DFT results

Formula & Case & Theory & Remark & Result \\
\hline
glassy Zr0.3333O0.6667 & Na substituting for Zr, mean over sites & hybrid DFT (HSE06) & this method missed its lab check; a learned potential made the glass & vertical level above valence band (charge -2 to -3) 3.67 eV; vertical level below conduction band (charge -2 to -3) 1.54 eV \\
glassy Ge0.7Zr0.3O2 & - & r2SCAN+rVV10 & a learned potential made the glass & density 4.398 g/cm³; Young's modulus 74.712 GPa; mean coordination of the cations 4.845; mean bond length 1.908 Å; formation energy -2.276 eV/atom \\
glassy Ge0.61Ti0.39O2 & - & r2SCAN+rVV10 & a learned potential made the glass & harmonic heat capacity (100 K) 0.231 J/(g K); harmonic heat capacity (150 K) 0.344 J/(g K); harmonic heat capacity (200 K) 0.433 J/(g K); harmonic heat capacity (250 K) 0.503 J/(g K); harmonic heat capacity (300 K) 0.558 J/(g K); harmonic heat capacity (400 K) 0.633 J/(g K) \\
glassy Y0.9Hf0.1O1.55 & - & r2SCAN+rVV10 & a learned potential made the glass; this method failed its lab check; its conductivities tend to be low & Allen-Feldman thermal conductivity (600 K) 1.01 W/(m K) \\
glassy Si0.85Ge0.15O2 & - & r2SCAN+rVV10 & a learned potential made the glass; the cells have voids & harmonic heat capacity (100 K) 0.247 J/(g K); harmonic heat capacity (150 K) 0.384 J/(g K); harmonic heat capacity (200 K) 0.499 J/(g K); harmonic heat capacity (250 K) 0.596 J/(g K); harmonic heat capacity (300 K) 0.677 J/(g K); harmonic heat capacity (400 K) 0.800 J/(g K) \\
glassy TiO2-Ta2O5-Al2O3 (23.5 mol% Ta2O5 and 7.2 mol% Al2O3, balance TiO2) & - & r2SCAN+rVV10 & a learned potential made the glass & mean Born charge (Al) 3.38 e; mean Born charge (O) -2.46 e; mean Born charge (Ta) 6.16 e; mean Born charge (Ti) 4.98 e \\
amorphous Hf69Zr20Al11 oxide & - & r2SCAN with HSE06's shift & a learned potential made the glass & calculated Tauc gap 5.427 eV; refractive index at 633 nm 2.070 \\
amorphous Hf59Zr35Ba6 oxide & - & r2SCAN+rVV10 & a learned potential made the glass & harmonic heat capacity (100 K) 0.133 J/(g K); harmonic heat capacity (150 K) 0.199 J/(g K); harmonic heat capacity (200 K) 0.251 J/(g K); harmonic heat capacity (250 K) 0.290 J/(g K); harmonic heat capacity (300 K) 0.318 J/(g K); harmonic heat capacity (400 K) 0.353 J/(g K) \\